Computed values

Task: estimate the r2SCAN+U result for NiMnSi2O6 (P21/c).
Answer: calculated Eg 3.56 eV

Task: estimate the r2SCAN result for ordered Ba0.5Sr0.5O2 (#12).
Answer: shear modulus G 26 GPa and Young's modulus (Y) 67 GPa